Crystal & Space group & Case & Method & Result & experimental value \\
\hline
Zr2NbC3 & P63/mmc & (10-12) surface & PBEsol & work function 3.81 eV & - \\
cubic Y$_4$C$_3$ & I$\bar{4}$3d & - & r²SCAN+rVV10 & density 5.38 g/cm³; energy above competing phases 41 meV/atom; cohesive energy 6.20 eV/atom & - \\
tetragonal TaMo$_3$(113) surface & P4/nmm & - & r2SCAN & surface energy 3.33 J/m2 & - \\
orthorhombic Rb$_2$MnZr$_3$O$_2$F$_{12}$(011) surface & Imm2 & - & r²SCAN+U+rVV10 & surface energy 0.58 J/m2 & - \\
cubic NiCuAl$_2$ & Fm$\bar{3}$m & - & r²SCAN+rVV10 & formation energy -0.46 eV/atom & - \\
NaMgScSe3 & R3m & - & r2SCAN & formation energy -1.70 eV/atom & - \\
orthorhombic Li$_2$TiS$_3$ & Fddd & - & r2SCAN & magnetic moment 0.00 μB/atom & - \\
rhombohedral copper scandium oxide & - & - & r²SCAN+U & static dielectric constant 11.9 & - \\
half-Heusler LiInSi & - & - & Meep, on r²SCAN+rVV10 with the gap of HSE06 & wire-grid extinction ratio at 365 nm 51.6 dB; wire-grid transmittance at 365 nm 54 % & - \\
orthorhombic lead aluminate & Ama2 & - & r2SCAN & density 5.47 g/cm³; energy above competing phases 19 meV/atom; cohesive energy 5.75 eV/atom & PbAl2O4 (P21): density 5640 kg/m³ \\
orthorhombic Fe$_2$Pd & Immm & - & r2SCAN & magnetic moment 2.13 μB/atom & - \\
Zn2HfTiN4 & Pc & - & r2SCAN & bulk modulus 162 GPa & - \\
Lu2ZnS4 & P-3m1 & gap: HSE06, wavelength: 589, thickness: 500 & an independent-particle absorption spectrum (r²SCAN+rVV10, shifted to HSE06's gap) & calculated height of the onset of absorption above the band gap 1.35 eV; refractive index at 589 nm 2.54; birefringence at 589 nm 0.001 & - \\
cubic ordered Mg$_{0.75}$Hg$_{0.25}$S & P$\bar{4}$3m & - & PBEsol, with the gap widened to HSE06's & electronic permittivity with the gap widened to HSE06's 4.5; static permittivity with the gap widened to HSE06's 8.3 & - \\
tetragonal PtTiO$_4$ & I4$_1$md & temperature: 300, mass of: Ti, mass: 195.1 & Boltzmann equation in r²SCAN+U, with Ti's mass set to 195.1 & share of the lattice thermal conductivity that is tunnelling between modes at 300 K by the Boltzmann equation in r2SCAN+U, with one element's mass changed 2.86 %; share of the heat-carrying phonons' scattering that is by four-phonon collisions at 300 K by the Boltzmann equation in r2SCAN+U, with one element's mass changed 5.9 %; free path beyond which half of the heat is carried at 300 K by the Boltzmann equation in r2SCAN+U, with one element's mass changed 59.9 nm; lattice thermal conductivity along a at 300 K by the Boltzmann equation in r2SCAN+U, with one element's mass changed 11.01 W/(m K); lattice thermal conductivity along b at 300 K by the Boltzmann equation in r2SCAN+U, with one element's mass changed 11.01 W/(m K); lattice thermal conductivity along c at 300 K by the Boltzmann equation in r2SCAN+U, with one element's mass changed 13.77 W/(m K) & - \\
tetragonal Co$_4$Mn$_{19}$Se$_{14}$ & P$\bar{4}$m2 & - & r2SCAN & shear modulus 22 GPa; Young's modulus 58 GPa & - \\